Compound & Space group & Method & C$_{44}$ [GPa] & Poisson's ratio (Hill) & Longitudinal acoustic velocity (polycrystalline average) [km s⁻¹] & Transverse sound velocity v$_{t}$ of the polycrystalline aggregate [km s⁻¹] & Elastic Debye temperature θ$_{D}$ [K] \\
\hline
rhombohedral LuAl$_{2}$GaO$_{6}$ & R3 & SevenNet-l3i5 (machine-learned potential) & 79.76 & 0.297 & 6.813 & 3.664 & 561.9 \\